r2SCAN+U run on sillenite-type Bi12VO20 finished: elastic stiffness constant C11 = 101 GPa, elastic stiffness constant C12 = 28.2 GPa, elastic stiffness constant C44 = 24.5 GPa
r²SCAN run on Rh2GeSb (Pmc21) finished: elastic stiffness constant C44 = 85.4 GPa, elastic stiffness constant C55 = 99.5 GPa, elastic stiffness constant C66 = 77.4 GPa
r²SCAN run on La2MnN3 (Immm) finished: elastic stiffness constant C44 = 103 GPa, elastic stiffness constant C55 = 66.8 GPa, elastic stiffness constant C66 = 77.0 GPa
r2SCAN+rVV10 run on Tl2CeAg2S4 (C2/m) finished: elastic stiffness constant C11 = 79.8 GPa, elastic stiffness constant C12 = 33.4 GPa, elastic stiffness constant C13 = 33.1 GPa, elastic stiffness constant C22 = 83.9 GPa, elastic stiffness constant C23 = 34.3 GPa, elastic stiffness constant C33 = 58.1 GPa
r²SCAN run on Sc5Rh4Ga (P4/mmm) finished: elastic stiffness constant C11 = 215 GPa, elastic stiffness constant C12 = 93.7 GPa, elastic stiffness constant C13 = 97.7 GPa, elastic stiffness constant C33 = 184 GPa, elastic stiffness constant C44 = 60.0 GPa, elastic stiffness constant C66 = 60.3 GPa
r²SCAN run on Y2PtGeSi (C2/m) finished: elastic stiffness constant C46 = 10.0 GPa
r²SCAN run on Ca2MnPd3Ge4 (P-4m2) finished: elastic stiffness constant C11 = 125 GPa, elastic stiffness constant C12 = 54.7 GPa, elastic stiffness constant C13 = 85.0 GPa, elastic stiffness constant C33 = 134 GPa, elastic stiffness constant C44 = 34.0 GPa, elastic stiffness constant C66 = 26.5 GPa
r2SCAN+rVV10 run on NaNpH2Cl8 (P-1) finished: elastic stiffness constant C24 = 2.6 GPa, elastic stiffness constant C25 = 0.2 GPa, elastic stiffness constant C26 = 1.5 GPa, elastic stiffness constant C34 = -0.6 GPa, elastic stiffness constant C35 = -0.9 GPa, elastic stiffness constant C36 = 1.1 GPa
r²SCAN run on Ta2Ru3Al (P4/mmm) finished: elastic stiffness constant C11 = 341 GPa, elastic stiffness constant C12 = 210 GPa, elastic stiffness constant C13 = 191 GPa, elastic stiffness constant C33 = 381 GPa, elastic stiffness constant C44 = 108 GPa, elastic stiffness constant C66 = 124 GPa
r2SCAN+rVV10 run on Rb2WSe4 (Pnma) finished: elastic stiffness constant C11 = 33.4 GPa, elastic stiffness constant C12 = 8.6 GPa, elastic stiffness constant C13 = 10.5 GPa, elastic stiffness constant C22 = 38.2 GPa, elastic stiffness constant C23 = 7.4 GPa, elastic stiffness constant C33 = 33.2 GPa
r²SCAN run on SrCaLaBiO6 (Pc) finished: elastic stiffness constant C11 = 193 GPa, elastic stiffness constant C12 = 93.2 GPa, elastic stiffness constant C13 = 78.0 GPa, elastic stiffness constant C22 = 201 GPa, elastic stiffness constant C23 = 75.5 GPa, elastic stiffness constant C33 = 185 GPa
r²SCAN run on ScMgInSn (Pmmm) finished: elastic stiffness constant C11 = 118 GPa, elastic stiffness constant C12 = 45.0 GPa, elastic stiffness constant C13 = 43.8 GPa, elastic stiffness constant C22 = 98.3 GPa, elastic stiffness constant C23 = 42.8 GPa, elastic stiffness constant C33 = 93.3 GPa